DFT results

ScMgCu2Ga2 [P-3m1]
functional: DFT-r2SCAN
mean net atomic charge of Sc from Bader analysis: 1.51 e
mean net atomic charge of Mg from Bader analysis: 1.58 e
mean net atomic charge of Cu from Bader analysis: -0.83 e
mean net atomic charge of Ga from Bader analysis: -0.71 e

SrLa2P [R3m]
functional: r2SCAN+rVV10
mean net atomic charge of Sr from Bader analysis: 0.55 e
mean net atomic charge of La from Bader analysis: 0.88 e
mean net atomic charge of P from Bader analysis: -2.06 e